DFT results

tetragonal PbCeV2O8 (space group No. 119) / r2SCAN meta-GGA / hole effective mass in the ab plane 1.5 mₑ / m_h* (∥ c) 0.97 mₑ